1. Cu3Ni4Ti [I4/mmm]: DFT (PBEsol) calculated bandgap energy 0.0 eV
2. CMoN4Nb4 [P3m1], neutral vacancy on the Nb sublattice (site 4 of 4), 40 atoms/cell: hybrid DFT (HSE06) average DOS within approximately ±0.4 eV of the Fermi level 0.203 states/eV per atom
3. Al2Pd3Zn2 [R-3m], (0001) slab, film 6.8 angstroms in thickness: DFT (r2SCAN) calculated bandgap energy 0.0 eV
4. Nb2PdSe5Te [Cm]: r2SCAN+rVV10 avg. distance from Se to its 3 NNs 2.606 angstrom, avg. distance from Te to its 3 NNs 2.751 angstrom
5. NiAgAl3 [R3m], (11-20) surface, 4.2 Å film: DFT (PBEsol) (remark: doubtful: this method may have relaxed the cell to another structure than the given one) average DOS within approximately ±0.2 eV of the Fermi level 0.814 states/eV per atom
6. MoTi5 [P-1]: HSEsol average DOS within approximately ±0.2 eV of the Fermi level 0.768 states/eV per atom
7. Ag4Sr [I4/mmm], (100) slab, film 4.3 angstroms in thickness: r2SCAN+SOC (remark: doubtful) average DOS within approximately ±0.2 eV of the Fermi level 0.159 states/eV per atom
8. O6Pb2SnTi [I4mm]: TPSS (remark: doubtful: the cell and its end members may not have kept one structure) formation energy referenced to the P4mm phases of PbTiO3 and PbSnO3 1.101 meV/atom
9. Mg2Pt3Ta [P4/mmm], Cd substituting for Mg, sublattice concentration 1/8: DFT (LDA) average DOS within approximately ±0.4 eV of the Fermi level 0.407 states/eV per atom
10. AsNb4P3 [Cm], neutral vacancy on the Nb sublattice (site 1 of 8), 32 atoms/cell: OFR2 average DOS within approximately ±0.4 eV of the Fermi level 0.476 states/eV per atom
11. BrPoSc [Pmmn], two-dimensional (2D) nanosheet, 1 monolayer: HSE06+D3 average distance from each atom to its closest neighbor 2.780 angstrom, z_max − z_min of the atomic positions 5.790 angstrom, lattice constant a 3.995 angstrom, b lattice parameter 5.992 angstrom
12. Ba3Cu2O9Ru [P-3m1], neutral vacancy on the Ba sublattice (site 1 of 2), 30 atoms/cell: hybrid DFT (HSE06) average DOS within approximately ±0.4 eV of the Fermi level 0.258 states/eV per atom, spin polarization near the Fermi level 60.92 %, M_tot per cell 1.303 μB, largest atomic spin magnetic moment 0.468 μB
13. BaCoF6 [R-3m], (11-20) slab, film 3.6 angstroms in thickness: r2SCAN+rVV10 magnetic moment per atom 0.6 μB/atom
14. AsGa3InP3 [Pm]: HSE12 harmonic mean of the directional hole effective masses 0.249 m0
15. C3SiTa3Ti [Cm]: DFT (PBEsol) Debye characteristic temperature from elastic data 436.1 K
16. N2SSeTeY4 [Cm]: DFT (r2SCAN) photon energy at which the absorption coefficient reaches 10 μm⁻¹ 2.910 eV, reflectance R at λ = 589 nm 22.55 %, refractive index at 589 nm 2.806, absorption index k at 589 nm 0.078, refractive index at 193 nm 2.076, absorption index k at 193 nm 1.704